Simulation summary

Within PBE+D3(BJ), a 2D sheet of BO2N (Pmm2) (thickness of 3 layers) is found to have an energy of cleavage of 0.26 J m⁻².